Simulation summary

Calculations on the reaction O-[C5H13O2Si]* + MoO2Cl2 → O-MoO2Cl* + [C5H13O2Si]Cl at a full inhibitor layer of trimethoxy(propyl)silane (bound by Si(nPr)(OMe)3 + H* → SiC5H13O2* + CH4O; 1.6 per nm²), less one molecule per cell, on a-Ta₂O₅ with a surface OH coverage of 4.7 per nm² (1.27 nm² cell, gas at 10 Pa) with transition-state theory on r²SCAN+rVV10 (remark: not checked against measurements; an unconfirmed saddle; one patch of a glass that a learned potential made; the slab has a lower form; with estimated vibrations) yield a log10 of the frequency factor for reaction of the adsorbed molecule in s⁻¹ at 400 °C of 13.2 and a base-10 logarithm of the unimolecular rate constant from the adsorbed state in s⁻¹ at 400 °C of -1.6.